DFT results

When Al_Si + H near the 4H-SiC/SiO2 interface (polar faces) (d = 3.2 Å into 4H-SiC, interface 1: SiO2/Si-face 4H-SiC(0001)) is calculated with r2SCAN (remark: one site in one model; not checked against measurements), the binding energy (positive if bound) relative to a free H atom (Fermi level at the VBM of 4H-SiC) is 2.74 eV, the binding energy (positive if bound) relative to a free H atom (Fermi level at mid-gap of 4H-SiC) is 1.44 eV and the binding energy (positive if bound) relative to a free H atom (Fermi level at the CBM of 4H-SiC) is 0.14 eV.